We ran ωB97X-D3(BJ) on the initial complex formed between Ta(CH3)3Cl2 and CH3CH2OH in the gas phase before protolytic cleavage to Ta(CH3CH2O)(CH3)2Cl2 and CH4 (singlet spin state) and found that its entropy with respect to the infinitely separated reactants (298 K, 1 bar) is -164.8 J/(mol K) and its Hirshfeld group charge Q of the atoms originating from the first reactant is -0.19 e.
We ran ωB97X-D3(BJ) on a ligand-transfer intermediate in the gas-phase reaction ScBr3 + In(CH3)3 → Sc(CH3)Br2 + In(CH3)2Br (2S+1 = 1, both reactant-side and product-side bonds present) and found that its entropy with respect to the infinitely separated reactants (298 K, 1 bar) is -183.4 J/(mol K) and its Hirshfeld group charge Q of the atoms originating from the first reactant is -0.15 e.
When a ligand-transfer intermediate in the gas-phase reaction MoF5 + AlI3 → MoF4I + AlFI2 (multiplicity 2, with the old bond retained and the new bond formed) is calculated with ωB97X-D3(BJ), the entropy with respect to the infinitely separated reactants (298 K, 1 bar) is -182.9 J/(mol K), the Hirshfeld group charge Q of the atoms originating from the first reactant is -0.01 e and the total spin population on the atoms of the first reactant is 0.97.
We ran ωB97X-D3(BJ) on the product complex of the gas-phase ligand exchange Zn(C2H5)2 + Al(N(CH3)2)3 → Zn(N(CH3)2)(C2H5) + Al(N(CH3)2)2(C2H5) (singlet spin state) and found that its entropy with respect to the infinitely separated reactants (298 K, 1 bar) is -191.4 J/(mol K), its length of the additional Zn-N bond between the two reactants is 2.06 angstrom, its Mayer bond order of the extra zinc–nitrogen bond connecting the two reactant fragments is 0.48 and its Hirshfeld group charge Q of the atoms originating from the first reactant is 0.02 e.
We ran ωB97X-D3(BJ) on the reactant complex of the gas-phase abstraction Ru(cod)(CO)3 + OH → Ru(cyclo[CH2CH2CHCHCH2CHCHCH])(CO)3 + H2O (doublet; cod: 1,5-cyclooctadiene) and found that its entropy with respect to the infinitely separated reactants (298 K, 1 bar) is -117.0 J/(mol K), its length of the additional Ru-O bond between the two reactants is 2.04 angstrom, its Mayer bond order of the extra ruthenium–oxygen bond connecting the two reactant fragments is 0.76, its Hirshfeld group charge Q of the atoms originating from the first reactant is 0.31 e and its total spin population on the atoms of the first reactant is 0.97.
When the reactant complex of the gas-phase oxidative addition Ir(hfac)(CO) + SiH2Cl2 → IrH(SiHCl2)(hfac)(CO) (singlet; hfac: hexafluoroacetylacetonate) is calculated with ωB97X-D3(BJ), the entropy with respect to the infinitely separated reactants (298 K, 1 bar) is -171.3 J/(mol K), the length of the additional Ir-Cl bond between the two reactants is 2.34 angstrom, the Mayer bond order of the extra iridium–chlorine bond connecting the two reactant fragments is 0.57 and the Hirshfeld group charge Q of the atoms originating from the first reactant is 0.00 e.
We ran ωB97X-D3(BJ) on the pre-reaction complex of the gas-phase oxidative addition RuCl2(CO)2 + SiH2Cl2 → Ru(SiH2Cl)Cl3(CO)2 (singlet spin state) and found that its entropy with respect to the infinitely separated reactants (298 K, 1 bar) is -180.6 J/(mol K), its length of the additional Ru-Cl bond between the two reactants is 2.58 angstrom, its Mayer bond order of the extra ruthenium–chlorine bond connecting the two reactant fragments is 0.28 and its Hirshfeld group charge Q of the atoms originating from the first reactant is -0.31 e.
When the reactant complex of the gas-phase abstraction Ni(dmap)2 + CH3 → Ni(CH3N(CH2)CH2CH(CH3)O)(dmap) + CH4 (doublet; dmap: 1-dimethylamino-2-propoxide) is calculated with ωB97X-D3(BJ), the entropy with respect to the infinitely separated reactants (298 K, 1 bar) is -108.3 J/(mol K), the Hirshfeld group charge Q of the atoms originating from the first reactant is -0.02 e and the total spin population on the atoms of the first reactant is 0.05.
We ran ωB97X-D3(BJ) on the product complex of the vapor-phase ligand redistribution WBr5 + AlI3 → WBr4I + AlBrI2 (spin-1/2 state) and found that its entropy with respect to the infinitely separated reactants (298 K, 1 bar) is -192.9 J/(mol K), its length of the additional Br-Al bond between the two reactants is 2.39 angstrom, its Mayer bond order of the extra bromine–aluminum bond connecting the two reactant fragments is 0.73, its Hirshfeld group charge Q of the atoms originating from the first reactant is 0.10 e and its total spin population on the atoms of the first reactant is 0.89.
We ran ωB97X-D3(BJ) on the gas-phase product complex Hf(N(CH3)2)3I·HN(CH3)2 from the protonolysis Hf(N(CH3)2)4 + HI (singlet spin state) and found that its entropy with respect to the infinitely separated reactants (298 K, 1 bar) is -165.6 J/(mol K) and its Hirshfeld group charge Q of the atoms originating from the first reactant is 0.14 e.
We ran ωB97X-D3(BJ) on the initial complex formed between TaCl4F and HF in the gas phase before protolytic cleavage to TaCl3F2 and HCl (singlet spin state) and found that its entropy with respect to the infinitely separated reactants (298 K, 1 bar) is -118.2 J/(mol K) and its Hirshfeld group charge Q of the atoms originating from the first reactant is -0.14 e.
When the reactant complex for abstraction by Br from Al(N(CH3)2)3 in the gas phase, yielding Al(CH3NCH2)(N(CH3)2)2 and HBr (spin-1/2 state) is calculated with ωB97X-D3(BJ), the entropy with respect to the infinitely separated reactants (298 K, 1 bar) is -114.4 J/(mol K), the length of the additional Al-Br bond between the two reactants is 2.30 angstrom, the Mayer bond order of the extra aluminum–bromine bond connecting the two reactant fragments is 1.05, the Hirshfeld group charge Q of the atoms originating from the first reactant is 0.26 e and the total spin population on the atoms of the first reactant is 1.00.
When the reactant complex of the gas-phase abstraction ScCp2Cl + CH3 → ScCp2 + CH3Cl (spin-1/2 state) is calculated with ωB97X-D3(BJ), the entropy with respect to the infinitely separated reactants (298 K, 1 bar) is -128.3 J/(mol K), the length of the additional Sc-C bond between the two reactants is 2.83 angstrom, the Mayer bond order of the extra scandium–carbon bond connecting the two reactant fragments is 0.30, the Hirshfeld group charge Q of the atoms originating from the first reactant is -0.13 e and the total spin population on the atoms of the first reactant is 0.15.
We ran ωB97X-D3(BJ) on the product complex of the gas-phase abstraction WH2Cp2 + O → WHCp2 + OH (on the triplet surface) and found that its entropy with respect to the infinitely separated reactants (298 K, 1 bar) is -90.1 J/(mol K), its length of the additional W-O bond between the two reactants is 1.97 angstrom, its Mayer bond order of the extra tungsten–oxygen bond connecting the two reactant fragments is 1.12, its Hirshfeld group charge Q of the atoms originating from the first reactant is 0.37 e and its total spin population on the atoms of the first reactant is 1.88.
When the product complex of the vapor-phase ligand redistribution NbH2F3 + SiH4 → NbH3F2 + SiH3F (singlet spin state) is calculated with ωB97X-D3(BJ), the entropy with respect to the infinitely separated reactants (298 K, 1 bar) is -123.1 J/(mol K) and the Hirshfeld group charge Q of the atoms originating from the first reactant is -0.13 e.
We ran ωB97X-D3(BJ) on the reactant-side complex on the gas-phase abstraction pathway from Ga(C2H5)3 + Cl to Ga(CH3CH)(C2H5)2 + HCl (spin-1/2 state) and found that its entropy with respect to the infinitely separated reactants (298 K, 1 bar) is -104.3 J/(mol K), its length of the additional Ga-Cl bond between the two reactants is 2.20 angstrom, its Mayer bond order of the extra gallium–chlorine bond connecting the two reactant fragments is 0.98, its Hirshfeld group charge Q of the atoms originating from the first reactant is 0.29 e and its total spin population on the atoms of the first reactant is 0.97.